Task: estimate the r²SCAN+rVV10 result for CuNi3Rh6Ru6 (Fmm2, #42).
Answer: computed band gap 0.0 eV

Q: What does rSCAN give for Pb3S2Te (P-3m1, #164)?
A: The computed band gap is 0.6 eV.

Q: What does r²SCAN give for Ga4N2AsSb (Pmm2)?
A: The computed band gap is 0.0 eV.

Task: estimate the r²SCAN result for Se4Sn2Te2Ti (C2/m, #12) (-3% biaxial strain in the (001) plane).
Answer: computed band gap 0.0 eV